formula; symmetry; method; result
Ti8CrSb2; Immm; r²SCAN; "PDOS(E_F) of titanium 3d orbitals per eV per atom of Ti 0.76; PDOS(E_F) of chromium 3d orbitals per eV per atom of Cr 0.38; PDOS(E_F) of antimony 5s orbitals per eV per atom of Sb 0.008; PDOS(E_F) of antimony 5p orbitals per eV per atom of Sb 0.083"
BaPtAuSb2; P2_1/m; r2SCAN+rVV10; "PDOS(E_F) of barium 5d orbitals per eV per atom of Ba 0.41; PDOS(E_F) of platinum 5d orbitals per eV per atom of Pt 0.47; PDOS(E_F) of gold 5d orbitals per eV per atom of Au 0.10; PDOS(E_F) of antimony 5s orbitals per eV per atom of Sb 0.059; PDOS(E_F) of antimony 5p orbitals per eV per atom of Sb 0.51"
Pd6In3Ga; P2_1/m; r²SCAN; "PDOS(E_F) of palladium 4d orbitals per eV per atom of Pd 0.27; PDOS(E_F) of indium 5s orbitals per eV per atom of In 0.074; PDOS(E_F) of indium 5p orbitals per eV per atom of In 0.33; PDOS(E_F) of gallium 4s orbitals per eV per atom of Ga 0.069; PDOS(E_F) of gallium 4p orbitals per eV per atom of Ga 0.37"
Pt2AuZn; P4/mmm; r²SCAN; "PDOS(E_F) of platinum 5d orbitals per eV per atom of Pt 0.33; PDOS(E_F) of gold 5d orbitals per eV per atom of Au 0.19; PDOS(E_F) of zinc 3d orbitals per eV per atom of Zn 0.011"